First-principles data

Calculations on substitutional Ge on the Si site at the C core of the basal 90° Shockley partial dislocation in SiC (silicon carbide) (P6$_3$mc) (4H polytype, Burgers vector 1/3⟨1-100⟩, line along ⟨11-20⟩, glide plane (0001), core structure: glide set, with the single-period reconstruction, one defect per 12.3 Å of line) with DFT (r2SCAN) yield a nearest-neighbor distance of Ge at the dislocation core, charge state 0 of 1.95 angstrom, a Löwdin charge on Ge at the dislocation core in charge state 0 of 0.87 e, a distance r from the core center, most stable site, charge state 0 of 3.1 angstrom and an excess Voronoi cell volume in the defect-free core at its preferred segregation site (charge state 0) of 6.3 %.
Calculations on an interstitial Ge atom in phosphosilicate glass with P/Si ratio 1/8 (charge +1, mean over cells' lowest sites) with DFT (r2SCAN) (remark: this method missed its lab check; the glass is a bond-switching model) yield a minimum interatomic distance to Ge of 1.95 angstrom.